## Cs2AuCl (cesium gold chloride) (No. 123)
SevenNet-l3i5 (machine-learned potential) results
c44: 4.01 GPa
Poisson's ratio from the Hill-averaged bulk and shear moduli: 0.303
isotropic aggregate VP: 1.962 km/s
aggregate shear-wave velocity VS: 1.042 km/s
elastic Debye temperature θD: 101.1 K